Formula; Space group; Case; Method; Remark; Result
Al3Sc; Pm-3m; Sc on Al's site; RPBE + dilute-defect thermodynamics; not checked against measurements; "E_f^eff (300 °C, stoichiometric) 1.52 eV; effective formation energy at 300 °C with 0.2 at.% excess Al 2.99 eV; effective formation energy at 300 °C with 0.2 at.% excess Sc 0.00 eV"
zinc-blende Ge0.5Si0.5; F-43m, #216; Ni interstitial defect, ordered model, neutral; r²SCAN + T-matrix and Boltzmann transport; "this method missed its lab check; the real, disordered material conducts heat much less well; rough, as an atom is too loosely held to be harmonic"; "defect concentration for a 10% reduction in lattice thermal conductivity at 300 K 3.1e+18 cm⁻³; defect concentration for a 50% reduction in lattice thermal conductivity at 300 K 6.4e+19 cm⁻³"